DFT results

GaGeTe (gallium germanium telluride) (R-3m, no. 166) by r2SCAN, of the electrons alone, at long wavelengths -> refractive index 3.145, birefringence 0.629
ordered Ta<sub>0.5</sub>Nb<sub>0.5</sub>O<sub>2</sub> (I4<sub>1</sub>/a, no. 88) by HSE06, of the electrons alone, at long wavelengths -> refractive index 2.655, birefringence 0.214
CaO<sub>4</sub>Tm<sub>2</sub> (Pnma, no. 62) by HSE06, of the electrons alone, at long wavelengths -> refractive index 1.917, birefringence 0.049
Li5NCl2 (R-3m) by r2SCAN, of the electrons alone, at long wavelengths -> refractive index 1.840, birefringence 0.021
CaCu<sub>3</sub>O<sub>12</sub>Sn<sub>4</sub> (Im-3, no. 204) by HSE06, on the structure from r2SCAN+U, of the electrons alone, at long wavelengths -> refractive index 2.059, birefringence 0.000
Ba<sub>2</sub>O<sub>6</sub>SrTe (R-3, no. 148) by r2SCAN, of the electrons alone, at long wavelengths -> refractive index 1.906, birefringence 0.013
schafarzikite-type zinc antimonite by HSEsol, of the electrons alone, at long wavelengths -> refractive index 2.091, birefringence 0.065